PbCuDy (P4_222, No. 93) / HISS / computed electronic band gap: 0.0 eV
PtCo5NbTi (Pmm2, No. 25) / DFT (PBEsol) / Hill-averaged shear modulus GH: 144.7 GPa / E_Hill: 365.5 GPa / Poisson's ratio (Hill): 0.263 / longitudinal sound speed in the polycrystalline material: 6.398 km/s / transverse elastic wave velocity in the polycrystal: 3.628 km/s / θD from the mean sound velocity: 526.0 K
ZnHg3Cd2S6 (P3m1, No. 156) / r2SCAN meta-GGA / harmonic mean of the directional hole effective masses: 0.257 m_e
W4SeTe7 (P3m1) / vdW-DF2 (remark: doubtful: the gap is so narrow that the bands may be inverted) / conduction-band effective mass: 0.62 m_e
V3W5 (Im-3m) / r2SCAN meta-GGA / atomic volume: 15 A^3/atom
Ti7Ag (Fm-3m, No. 225) / MACE-MPA-0 (machine-learned potential) / compression modulus: 116 GPa
AlGaSrS4 (P4/nbm, No. 125) / HSE06 hybrid DFT / a: 7.491 angstrom / c-axis length: 5.957 angstrom / volumetric mass density: 3.105 g cm⁻³ / mean nearest-neighbour (NN) spacing: 2.388 angstrom
ZnMgCa2N (P4/mmm, No. 123) / DFT-LDA / compression modulus: 68 GPa
CsAgF4 (P4/mmm) / SevenNet-0 (machine-learned potential) / atomic volume: 20 A^3/atom
CdH12TeO9 (R3, No. 146) / DSH / computed electronic band gap: 7.8 eV
Ta3ZrSi2 (Fmm2, No. 42) / SOGGA11 / computed electronic band gap: 0.0 eV
FeRu3 (I4/mmm) / r2SCAN meta-GGA (remark: not the ground state) / longitudinal sound speed in the polycrystalline material: 6.186 km/s / transverse elastic wave velocity in the polycrystal: 3.320 km/s / θD from the mean sound velocity: 466.9 K
HgSn4PbSe6 (P2/m, No. 10), (010) biaxial strain, ε = +1% / MACE-MPA-0 (machine-learned potential) / atomic volume: 28 A^3/atom
SnO (Pnma, No. 62) / rev-vdW-DF2 / Hill-averaged shear modulus GH: 12.15 GPa / E_Hill: 29.87 GPa / Poisson's ratio (Hill): 0.229
VAg2LiS3Se (Cm, No. 8) / PET-OMAD-S (machine-learned potential) / atomic volume: 26 A^3/atom
Pd3Ni4 (I4/mmm, No. 139) / r2SCAN meta-GGA / elastic constant C13: 175.5 GPa / elastic constant C33: 232.1 GPa / elastic constant C44: 115.9 GPa / maximum site-projected spin moment: 0.892 μ_B / Poisson's ratio (Hill): 0.333 / longitudinal sound speed in the polycrystalline material: 5.307 km/s